BaH<sub>4</sub>O<sub>2</sub>Br<sub>2</sub>(001) surface (C2/c, #15), 7.6 Å thick by HSE06 hybrid DFT => slab thickness d between the centres of the outermost atoms 7.649 Å, minimum atomic pair distance r<sub>min</sub> 0.963 Å
Pd<sub>5</sub>HfSc<sub>4</sub> (P4/mmm, #123) by DFT (PBEsol) => bulk modulus K 124 GPa